First-principles data

compound & space group & case & functional & result \\
\hline
zinc tin antimonide & I-42d & - & r²SCAN+rVV10 & total magnetic moment per atom 0.00 μ_B/atom \\
ZrCuSiAs-type LaZnAsO & - & temperature: 300 & DFT (r2SCAN) & κL along the highest-κ direction at room temperature (r2SCAN, BTE) 7.39 W/(m·K); isotope-pure κph at room temperature, averaged over directions (BTE, r2SCAN) 5.99 W/(m·K); 4-phonon to total scattering rate ratio for heat-carrying modes (phonon BTE, r2SCAN, 300 K) 6.7 %; phonon mean-free-path at a normalised accumulated thermal conductivity of 0.5 at room temperature (Peierls–Boltzmann equation, r²SCAN) 20.2 nm; BTE-calculated LTC along the a axis at room temperature using r2SCAN 7.39 W/(m·K); phonon thermal conductivity along b at room temperature from r²SCAN Boltzmann transport calculations 7.39 W/(m·K) \\
SnGe7B24 & Cm & - & hybrid DFT (HSE06) & calculated electronic band gap 2.12 eV \\
Al2WO6 & P-31m & temperature: 300, grain: 20 & Boltzmann equation in PBEsol & average phonon thermal conductivity at room temperature from Boltzmann transport with the PBEsol functional 22.81 W/(m·K); phonon thermal conductivity κph in the direction where it is lowest, from the Boltzmann equation with the PBEsol functional at room temperature 21.49 W/(m·K); max/min anisotropy ratio of κ_lat at room temperature from Boltzmann transport calculations using the PBEsol functional 1.18; average phonon linewidth-to-frequency ratio at room temperature from the Boltzmann transport equation with PBEsol 0.86 %; relative contribution of phonon coherences to the lattice thermal conductivity at room temperature (BTE, PBEsol) 1.67 %; orientation-averaged lattice thermal conductivity κ_lat including grain-boundary scattering (d = 20 nm, T = 300 K, PBEsol-BTE) 7.67 W/(m·K) \\
AgBi3O6 & P21/c & - & DFT (r2SCAN) & G-modulus 28 GPa; modulus of elasticity 77 GPa \\
AlMoO2(OH)2 & P21 & - & r²SCAN+U & calculated smallest direct band-gap energy Eg,dir 3.91 eV; calculated Eg^SOC 3.80 eV \\
silicon tetrafluoride & I4/mmm & - & hybrid DFT (HSE06) & calculated smallest direct band-gap energy Eg,dir 8.94 eV \\
CaTiNiPtBi2 & I212121 & (102) slab, no spin & DFT (r2SCAN) & surface energy per unit area 1.05 J/m^2 \\
PrRuO4 & P21/c & - & r²SCAN+U, with PBEsol+U's ε∞ & frequency of the highest optical mode at the Γ point (LO–TO splitting included) 768 1/cm; largest principal refractive index 3.23 \\
TiTaVO6 & P42nm & - & r²SCAN+U & ΔEf -3.07 eV per atom \\
Mo3O7F2 & Amm2 & wavelength: 555, thickness: 200 & DFT-PBEsol & a* value 12; b* (yellowness/blueness) -9; metric chroma (C*) 15; solar absorptance αs (flat surface) 52 %; luminous transmittance in daylight (200 nm film) 9 %; hyperbolic window width ΔE 0.05 eV \\
Fe2CoPt & P4/mmm & - & DFT (r2SCAN) & ΔEf -0.22 eV per atom \\